A loss peak (mostly the O-H stretch of OH bonded to Al; the higher in wavenumber of 2 such) in the infrared difference spectrum (after less before, reacting groups only, field normal to the surface, 20 cm-1 line width) of the step Al-O-H* + HfCl4 → Al-O-HfCl3* + HCl (earlier: AlMe3 monomer binds at O-H and loses Me as CH4, then H2O replaces the grafted group's Me with OH, releasing CH4 (twice)) on hydroxylated (101) face of α-cristobalite SiO₂ with 4.9 OH nm⁻² present as single silanols (1.6 nm² per periodic cell) was studied in r2SCAN+rVV10 (remark: such values missed their lab check in r2SCAN+rVV10; the product may have lower forms), where its harmonic vibrational wavenumber ν̃ equals 3899 cm⁻¹.